First-principles data

We ran DFT-r2SCAN on Au2Bi2PNCl2 (space group R3m) and found that its electronic density of states near the Fermi level (within about 0.2 eV) is 0.309 states/eV per atom.

We ran revTPSS on InAlSb2 (space group P-4m2) (+2% equibiaxial strain in (110)) and found that its average volume per atom is 33 Å³/atom.

We ran DFT (LDA) on ZnSiN2 (space group P-6m2) and found that its electronic density of states near the Fermi level (within about 0.2 eV) is 0.277 states/eV per atom and its Fermi-surface average of v_F is 5.172 10⁵ m/s.

When Zr5Al2C3 (space group R-3m) is calculated with AM05, the electronic density of states near the Fermi level (within about 0.2 eV) is 0.308 states/eV per atom.

When Fe3Ni4Hg (space group Pmmm) (+1.6% (001) biaxial strain, out-of-plane dimension fixed) is calculated with PET-OMat-S (machine-learned potential), the energy relative to the unstrained structure is 6.166 meV atom⁻¹ and the ⟨σ_∥⟩ (tension positive) is 4.922 GPa.

We ran DFT-r2SCAN on Ni3Ag2CuSn2 (space group Pm) and found that its average volume per atom is 15 Å³/atom.

When BaMgF4 (space group Pmn21) is calculated with DFT-PBE, the D_calc is 4.236 g cm⁻³, the ⟨d_NN⟩ is 2.132 Å, the lattice parameter a is 4.102 Å, the cell length b is 6.090 Å, the c is 7.456 Å and the average distance from the Ba site to its 9 nearest neighbors is 2.734 Å. In experiments on BaMgF4 (Cmc21), the density is 4.5 g/cm³.

We ran LDA (VWN) on Nb3MoS7Se (space group P3m1) and found that its theoretical band gap E_g is 0.0 eV.

We ran optB86b-vdW on BiAlO3 (space group R32) and found that its m_h* (harmonic average over directions) is 0.965 m_0.

When SnGe (space group R-3m) (+1.5% biaxial strain in the (0001) plane) is calculated with DFT-PBEsol (remark: doubtful: the k-mesh, or the interpolation on it, may be too coarse), the electronic density of states near the Fermi level (within about 0.2 eV) is 0.056 states/eV per atom.

When NaPb3 (space group Pm-3m) is calculated with DFT-PBE, the electronic density of states near the Fermi level (within about 0.2 eV) is 0.530 states/eV per atom, the G_Hill is 11.67 GPa, the Hill Young's modulus E_H is 31.35 GPa, the C11 is 44.05 GPa, the C12 is 27.93 GPa and the C44 is 14.96 GPa.

We ran PET-OMAD-S (machine-learned potential) on CSi7 (space group Pmm2) and found that its lowest zone-centre optic mode frequency (negative when imaginary) is 106.7 cm^-1.